First-principles data

Q: What does r2SCAN+SOC give for monoclinic Sc2Cu2S2TeSe in No. 8?
A: The ΔEf is -1.30 eV per atom.

Q: What does evGW@r2SCAN give for rhombohedral Al5As2Sb3 in No. 160?
A: The calculated Eg (direct) is 1.442 eV.